## MoPt2-type VNi2, (100) in-plane biaxial strain of -1.5%, no out-of-plane cell relaxation
PBEsol results
mean carrier speed at the Fermi energy: 3.511 10⁵ m/s
strain energy Es: 9.191 meV per atom
mean in-plane stress σ∥ (positive = tensile): -9.090 GPa

## Ag1 Cs1 F2 (space group R-3m)
PBE results
lattice parameter a: 3.974 Å
unit cell dimension c: 18.33 Å
crystal density: 5.540 g/cm3
average nearest-neighbor distance: 2.676 Å

## Ag3 C3 Ga2 In1 (space group P-62m)
PET-MAD-S 1.6 (machine-learned potential) results
lowest zone-centre optic mode frequency (negative when imaginary): 44.83 cm-1

## forsterite (Mg2SiO4), P = 1.5 GPa
HSE06@PBE results
theoretical minimum direct band gap: 6.717 eV
measured: Mg2SiO4 (forsterite, Pnma) at ambient pressure: optical gap 7.5 eV (single crystal, onset of absorption, possibly excitonic, band gap may be higher, optical transmission)

## Ga2 Ge1 S4 (space group R-3m), P = 4 GPa
LDA results
density of states N(E) averaged over approximately EF ± 0.2 eV: 0.169 states/eV per atom

## CdI2-type MgI2 (space group P-3m1), (0001) in-plane biaxial strain of +2%, no out-of-plane cell relaxation
PBE+D3(BJ) results
average nearest-neighbor distance: 2.936 Å
shortest I nearest-neighbour distance: 2.936 Å
distance from I to its farthest first-shell neighbor: 2.936 Å

## Al6 Nb1 Ti1 (space group C2/m)
PET-MAD-S 1.6 (machine-learned potential) results
G_VRH: 92.25 GPa
Hill Young's modulus EH: 216.2 GPa

## B1 In1 P1 Sb1 (space group R3m), P = 3 GPa
MACE-MPA-0 (machine-learned potential) results
remark: without LO-TO splitting
top zone-centre optical mode: 556 cm-1

## Al6 As7 Ga1 (space group R3m)
PBE results
lattice parameter a: 4.056 Å
unit cell dimension c: 69.50 Å
crystal density: 3.804 g/cm3
average nearest-neighbor distance: 2.482 Å

## AgP2TaSe6 (space group C2)
PBE+D3(BJ) results
cell volume per atom: 23 Å3/atom

## Al1 O4 Sb1 (space group P3_121), -3% biaxial strain parallel to (0001)
PET-OMAD-S (machine-learned potential) results
strain energy Es: 3.402 meV per atom
mean in-plane stress σ∥ (positive = tensile): -1.236 GPa

## D022 VAl3 (space group I4/mmm)
PBE results
cell volume per atom: 15 Å3/atom

## Al1 Cu2 Ga1 O4 (space group Imm2)
PBEsol results
cell volume per atom: 10 Å3/atom

## Nb1 Ru3 Ta1 Ti1 (space group Amm2)
r²SCAN results
distance from Ti to its farthest first-shell neighbor: 2.689 Å

## C5 Si4 Sn1 (space group P3m1)
PBEsol results
elastic stiffness c13: 61.78 GPa
elastic stiffness c33: 487.6 GPa
elastic stiffness c44: 123.3 GPa
Hill-averaged Poisson ratio: 0.195
empirically predicted hardness HV: 22.85 GPa
longitudinal wave velocity of the polycrystalline aggregate: 9.708 km/s

## Si3 Sn1 (space group R3m), -3% uniaxial deformation along [0001]
SCAN results
strain energy Es: 10.72 meV per atom
uniaxial tensile stress (negative in compression): -4.856 GPa